HSE06 ΔSCF on r2SCAN+rVV10 geometries predicts that a C atom (in C9H23HfN2O; bonded to 3 H and N; 3.0 Å above the adsorbate-free surface's top heavy atom) of the adsorbed product of the step O-Hf(NEtMe)3* + iPrOH → O-Hf(NEtMe)2(OiPr)* + HNEtMe (earlier: Hf(NEtMe)4 binds at O-H and loses NEtMe as HNEtMe) on α-cristobalite SiO2(101) with 4.9 single silanols per nm² (coverage 0.61 per nm²) (remark: not checked against measurements; the product may have lower forms) has a core-level C 1s binding-energy shift (relative to C bonded to 3 H and N in gaseous Hf(NEtMe)4) of 0.27 eV.
r2SCAN gives an In atom (bonded to 6 O at 2.10 to 2.60 Å) in amorphous InGaZnO_x (In/Ga/Zn molar ratio 2/1/2) (quenched structure 3, no defects) (remark: such values missed their lab check, which had only other elements; a learned potential made the glass; the sign means little, as η is near 1) a quadrupole coupling C_Q of ¹¹⁵In of -117 MHz and a field-gradient asymmetry η of 0.96.
r2SCAN+rVV10 gives the band of the Si-H stretch of SiH bonded to two C and Si (2 modes per cell) at the reacting site before the step CH3(g) + H* → CH4(g) (at a surface Si atom) on H-covered 3C-SiC(001)-2×1 (cell area 1.5 nm²) a harmonic wavenumber of the band's lowest mode of 2189 cm-1, a harmonic wavenumber of the band's highest mode of 2209 cm-1, a harmonic wavenumber (as seen by a field normal to the surface) of 2209 cm-1 and a harmonic wavenumber (as seen by a field parallel to the surface) of 2189 cm-1.
r2SCAN+rVV10 gives PH<sub>3</sub> on hydroxylated β-Ga<sub>2</sub>O<sub>3</sub>(010) (5.8 terminal and 5.8 bridging OH per nm²) (0.73 intact molecules per nm²) a shortest bond from adsorbate P to surface Ga of 2.83 Å and a largest change in P-H bond length on adsorption of -0.008 Å.
scalar-relativistic PBE0 predicts that an isolated system of one neutral rubidium atom and one neutral platinum atom (classical trajectories on the repulsive branch of the lowest potential curve found, at the stated c.m. energy) (remark: not checked against measurements) has a momentum-transfer cross section (at 100 eV) of 4.99 Å², a momentum-transfer cross section (at 300 eV) of 3.30 Å², a momentum-transfer cross section (at 1000 eV) of 1.91 Å² and a momentum-transfer cross section (at 3000 eV) of 1.05 Å².
ωB97M-V/C-PCM//B3LYP-D4 with no outer waters gives the displacement of one H<sub>2</sub>O from [Zn(H<sub>2</sub>O)<sub>6</sub>]²⁺(aq) by C<sub>4</sub>H<sub>2</sub>O<sub>4</sub>²⁻(aq) to form [Zn(C<sub>4</sub>H<sub>2</sub>O<sub>4</sub>)(H<sub>2</sub>O)<sub>5</sub>](aq) (ligand, in any protonation state: maleate) (remark: the same calculation in ωB97M-V/SMD missed its lab check) a log10 of the binding constant at 25 °C of 18.1.
r2SCAN gives an yttrium-on-germanium substitution in α-quartz GeO<sub>2</sub> (P3<sub>1</sub>21, #152) (remark: the spin is unsure) a unpaired electrons (charge +3) of 2, a unpaired electrons (charge +1) of 0.0, a unpaired electrons (charge 0) of 1, a unpaired electrons (charge -1) of 0.0 and a local moment on the Y atom (charge +3, in its PAW sphere) of 0.01 μB.
r2SCAN gives an O atom (bonded to 1 In, 1 Ga and 1 Zn; 3.96 Å from the defect) at an O vacancy holding one H (charge +1; as H on metal; the missing O was bonded to 1 In, 1 Ga and 1 Zn; nearest metals Zn at 1.8 Å, In at 2.0 Å, Ga at 2.8 Å, Zn at 3.0 Å and Zn at 3.3 Å) in low-density a-InGaZnO<sub>4</sub> (ρ = 5.24 g/cm³) (remark: such values missed their lab check; a learned potential made the glass; the structure isn't a minimum in HSE06) a quadrupole coupling C_Q of ¹⁷O of 3.80 MHz and a field-gradient asymmetry η of 0.71.
RPBE//rev-vdW-DF2 gives WOBr4* → WBr4* + O* on W(110) (remark: only an estimate, as no saddle converged; a reactant or product has no intact minimum) an energy of the transition state relative to the gas-phase reactant of -2.87 eV.
r2SCAN-D4/SMD//B3LYP-D4 gives the aqueous reaction HF + H14Si9 (SMILES [SiH2]1[SiH]2[SiH2][SiH]3[SiH2][SiH]1[SiH2][SiH]3[SiH2]2) → H13FSi9 (SMILES F[Si]12[SiH2][SiH]3[SiH2][SiH]([SiH2][SiH]1[SiH2]3)[SiH2]2) + H2 (undissociated molecules at 1 mol/L in pure water, no explicit solvent) (remark: checked against only a few measurements; the continuum hydrates HF too weakly) a Gibbs energy of reaction at 25 °C of -73.8 kJ/mol.
rev-vdW-DF2 gives Ni(iPr-dad)2 adsorbed on Ni-terminated δ-Ni2Si(100) (axes b < a < c) (iPr-dad: 1,4-diisopropyl-1,4-diazabutadiene) a zero-point energy change on adsorption of -0.07 eV, a net Bader charge on the adsorbate of -0.01 e, a work function change on adsorption (one adsorbate per 1.57 nm²) of -1.33 eV and a highest harmonic wavenumber of the adsorbate of 3075 cm-1.
r2SCAN ΔSCF predicts that a Ga atom (neighbours O at 1.84, 1.86 and 1.91 Å; H at 1.60 Å; nearest metal Ga at 2.84 Å; 1.6 Å from the defect) at an O vacancy holding one H (charge +1; as H on metal; the missing O was bonded to 1 In and 3 Ga; nearest metals Ga at 1.6 Å, Ga at 2.3 Å, In at 2.4 Å, Ga at 2.5 Å and Ga at 3.1 Å) in amorphous In-Ga-Zn oxide (In:Ga:Zn = 1:3:2) (remark: not checked against measurements; a learned potential made the glass; without the cell's charged background, about 0.2 eV higher per unit of positive charge) has a core-level Ga 2p binding-energy shift (relative to its element's mean in the defect-free film) of 0.14 eV.
r2SCAN on r2SCAN+rVV10 geometries gives an m-ZrO<sub>2</sub> (-111) slab in vacuum (P21/c, 6 cation layers) (bare, doped with 1 Si for Zr per 44 Å² cell, dopants in the middle layers) (remark: not checked against measurements) a solution energy (taking up α-cristobalite and giving off monoclinic ZrO2) of 2.124 eV per Si and a magnitude of the change on doping in the vacuum-level step of 0.45 eV.
ωB97M-V//ωB97X-D3(BJ) predicts that gaseous CoCl(CO)3 (name: tricarbonylchlorocobalt) (remark: not checked against measurements; the double hybrid and the other functionals disagree; a ground state's spin is unsure; spin-contaminated) has a vertical electron affinity of 1.13 eV.
rev-vdW-DF2 gives the decomposition of chemisorbed or physisorbed CHC to surface-bound C2 and H on Co/Si-terminated CoSi<sub>2</sub>(110) (remark: this method missed its lab check) an activation barrier from the adsorbed reactant of 1.29 eV.
r2SCAN+rVV10 gives the band of the Zr-O stretch of OH bonded to Zr (3 modes per cell) on hydroxylated monoclinic ZrO2(-111), with 2.3 terminal OH, 2.3 bridging OH and 2.3 H2O per nm² (1.3 nm² cell) (remark: such values missed their lab check in r2SCAN+rVV10; less sure, as it couples to atoms that were held) a harmonic wavenumber of the band's lowest mode of 473 cm-1 and a harmonic wavenumber of the band's highest mode of 481 cm-1.
CCSD(T)//ωB97X-D3(BJ) gives the NH<sub>2</sub>⁺ + Hf(NH<sub>2</sub>) + 2e⁻ fragmentation channel of gas-phase Hf(NH<sub>2</sub>)<sub>2</sub> under electron impact (remark: not checked against measurements; the spin-orbit correction may lower a closed shell slightly too much) a thermochemical threshold energy at 0 K of 15.60 eV.
r2SCAN on r2SCAN+rVV10 geometries predicts that a surface Mo atom (bonded to 10 Mo, and to F of the adsorbate; 0.1 Å above the adsorbate-free surface's top heavy atom; one of 5 alike) beside intact adsorbed WF6 on adsorbate-free Mo(110) (areal coverage of 0.89 per square nanometer) (remark: partly dissociated, with a bond stretched by over 18%; at best metastable, as a reacted form is lower) has a Bader charge of Mo (ground state) of 0.23 e, a Bader charge of Mo (with the core hole, counting its charge) of -0.21 e and a range of the initial-state Mo 3d5/2 shifts over the like atoms (highest less lowest) of 0.05 eV.
ωB97X-D3(BJ) gives gaseous Ir(SiH3)(CO) (name: carbonyl(silyl)iridium) a Ir-Si distance of 2.262 Å, a Ir-C distance of 1.764 Å and a C-Ir-Si angle of 88 degrees.
HSE06 on r2SCAN geometries gives a Zn atom (bonded to 4 O at 1.96 to 2.10 Å) in amorphous InGaZnO_x (In/Ga/Zn molar ratio 5/1/6) (quenched structure 4, no defects) (remark: such values missed their lab check; a learned potential made the glass) a quadrupole coupling C_Q of ⁶⁷Zn of 17.2 MHz.
ωB97M-V//PBE0-D3(BJ) predicts that the gas-phase reaction GeCl3(hfac) → GeCl3 + hfac (hfac: hexafluoroacetylacetonato) (remark: not checked against measurements) has a bond dissociation enthalpy at 298 K of 286.1 kJ/mol, a Gibbs energy of reaction at 298 K and 1 bar of 225 kJ/mol, a Gibbs energy of reaction at 500 K and 1 bar of 180 kJ/mol and a Gibbs energy of reaction at 700 K and 1 bar of 136 kJ/mol.
r2SCAN + Boltzmann transport predicts that β-MgPd<sub>3</sub> (remark: this method missed its lab check) has a phonon-limited resistivity at 295 K of 8.29 μΩ cm, a phonon-limited resistivity at 373 K of 10.6 μΩ cm and a phonon-limited resistivity at 673 K of 18.8 μΩ cm.
HISS gives oxygen vacancy near the a-HfO<sub>2</sub>/a-InGaZnO<sub>4</sub> interface (mixed Ga/In coordination (2 Ga, 1 In), 6.3 Å inside a-InGaZnO<sub>4</sub> from interface 1) (remark: one site in one model; one charge is only metastable; the glass itself may hold the carrier; a nearby site is lower; a lower state of another sort isn't counted; not converged with the cell's size; a lower structure may be missing; the same calculation in HSE06 missed its lab check) a transition level above valence band of amorphous InGaZnO4 (+2/+1) of 3.77 eV.
scalar-relativistic r2SCAN gives an isolated system of one neutral chromium atom and one neutral technetium atom (ΔE = E<sub>pair</sub> − ΣE_atom, lowest electronic state identified) (remark: not checked against measurements; r2SCAN's free Tc atom has a configuration that isn't the lowest in CCSD(T)) an interaction energy (0.9 Å apart) of 164.7 eV, an interaction energy (1 Å apart) of 94.97 eV, an interaction energy (1.1 Å apart) of 54.52 eV, an interaction energy (1.2 Å apart) of 30.40 eV, an interaction energy (1.3 Å apart) of 15.75 eV and an interaction energy (1.4 Å apart) of 7.183 eV.
r2SCAN+rVV10 gives the reaction Ru(tmm)(CO)3 → Ru(tmm)(CO)2* + CO (Ru(tmm)(CO)3 = tricarbonyl(trimethylenemethane)ruthenium) at a full inhibitor layer of butyltrihydroxysilane (bound by Si(nBu)(OH)3 + NH2* → SiC4H11O3* + NH3; 3.4 per nm²), less one molecule per cell, on amorphous Si<sub>3</sub>N<sub>4</sub> with surface densities of 4.3 NH<sub>2</sub> and 4.3 NH per nm² (1.16 nm² supercell) (remark: not checked against measurements; its edge-sharing tetrahedra may be unusually reactive; one patch of a glass that a learned potential made; the reference layer relaxed to a lower form; the slab has a lower form) a transition-state energy (relative to the separated reactants) of 1.48 eV, an activation barrier (from the adsorbed state) of 2.21 eV, a shift of the transition-state energy by the inhibitor (inhibited less uninhibited surface, each at its best site) of 0.56 eV, a reaction energy (from the separated reactants to the adsorbed products) of 1.10 eV and a reaction energy (from the separated reactants to the separated products) of 1.10 eV.
r2SCAN predicts that In on Sn's site next to interstitial H in rutile SnO2 (P42/mnm) (charge 0) has a Bader charge of O (one atom 1.2 Å from the defect's centre) of -1.32 e, a Bader charge of O (one atom 1.8 Å from the defect's centre) of -1.28 e, a Bader charge of O (one atom 2.3 Å from the defect's centre) of -1.28 e, a Bader charge of O (one atom 2.6 Å from the defect's centre) of -1.28 e, a Bader charge of Sn (one atom 2.6 Å from the defect's centre) of 2.57 e and a Bader charge of O (mean over 3 atoms 2.9 Å from the defect's centre) of -1.29 e.
r2SCAN+rVV10 with PBEsol's Born charges and ε∞ gives a TiO<sub>2</sub>/HfO<sub>2</sub> superlattice (anatase structure, (100) orientation) (1 and 1 cation planes in turn, stress-free, space group P21/m, the ideal anatase cell's axes, single domain at 0 K and fixed strain) (remark: this method missed its lab check) a permittivity between fields of ±1 MV/cm (normal to the layers) of 22.6, a polarization induced by 1 MV/cm (normal to the layers) of 1.91 μC/cm² and an energy density stored at 1 MV/cm (normal to the layers) of 0.96 J/cm³.
binary-encounter-Bethe (BEB) theory on Hartree-Fock orbitals with an ωB97M-V threshold predicts that gaseous GeMe3(tBu) (name: (tert-butyl)trimethylgermane) (remark: not checked against measurements) has a total electron-impact ionization cross section at 70 eV of 22.9 Å², a total electron-impact ionization cross section at 100 eV of 22.1 Å², a total electron-impact ionization cross section at 200 eV of 17.3 Å², a total electron-impact ionization cross section at 500 eV of 9.99 Å² and a total electron-impact ionization cross section at 1000 eV of 6.02 Å².
HISS predicts that an interstitial O2 molecule in amorphous In-Ga-Zn oxide (In:Ga:Zn = 2:1:1) (at a site beside a void where it rests at charge 0 as a triplet O2 molecule, with O bonded to no metal, and O bonded to Zn at 2.49 Å) (remark: a learned potential made the glass; not checked against measurements, and a related check on crystals missed; one site in one model) has a transition level below conduction band (0/-1) of 0.84 eV.
r2SCAN with HSE06 band edges gives an arsenic interstitial in α-Al<sub>2</sub>O<sub>3</sub> (at the chemical-potential limit giving the lowest formation energy, Δμ(As) = 0 eV (elemental reference)) (remark: a lower state may be missing; the guest may have taken a host atom's site; an unsure finite-size correction; not checked against measurements) a formation energy with Fermi level at valence band top (charge +5) of -6.03 eV.
r2SCAN+rVV10 predicts that an inhibitor layer of bis(dimethylamino)dimethylsilane (bound by SiMe2(NMe2)2 → SiC4H12N* + C2H6N*) on bare C54-TiSi<sub>2</sub>(001) slab (1.57 nm² supercell) (remark: this method missed its lab check on layers' densities and losses; the slab has a lower form) has a reaction energy per added molecule (from 0 to 0.6 per nm²) of -2.14 eV, a reaction energy per added molecule (from 0.6 to 1.3 per nm²) of -2.04 eV and a reaction energy per added molecule (from 1.3 to 1.9 per nm²) of 0.63 eV.
ωB97X-D3(BJ) gives gaseous RhCp⁻ (quartet, anion of: (cyclopentadienyl)rhodium) a zero-point energy of 2.244 eV.